At the rev-vdW-DF2 level, H2O adsorbed on the (111) face of rhodium with an existing adlayer of 1.9 EtCp/nm² (1.57 nm² cell) shows a longest O–H bond in the adsorbed species of 0.99 Å.